CsBaAs3 [C2/m]
functional: r2SCAN+rVV10
hole mass (at 9° from [10−1]): 1.7 m_e
hole mass (along b): 5.7 m_e
hole mass (at 8° from [101]): 6.6 m_e